Computed values

Within RPBE ΔSCF on r2SCAN+rVV10 geometries, a surface Ru atom (bonded to 2 H and 9 Ru, and to C of the adsorbate; 0.2 Å above the adsorbate-free surface's top heavy atom) beside reacted hexafluorobutadiene (turned into C4HF6 (with H from the slab, on Ru)) on Ru(0001) fully covered with fcc-site H (coverage 0.99 per nm²) (remark: its lab check passed, but had no case like this; other products may be lower) is found to have a Ru 3d5/2 core-level binding energy relative to EF (calibrated against one experimental peak) of 279.88 eV and a binding energy offset of the ruthenium 3d5/2 photoemission peak from the substrate's own peak of -0.12 eV.
Within r2SCAN ΔSCF on r2SCAN+rVV10 geometries, a surface Ru atom (bonded to 6 Al and 4 Ru, and to O of the adsorbate; 0.1 Å above the adsorbate-free surface's top heavy atom) beside intact adsorbed N2O on pristine RuAl (110) facet (coverage 1.00 per nm²) (remark: its lab check passed, but had no case like this; its calibration, in a metal, may not carry over; at best metastable, as a reacted form is lower) is found to have a Ru 3d5/2 core-level binding energy relative to EF (calibrated against one experimental peak) of 279.05 eV.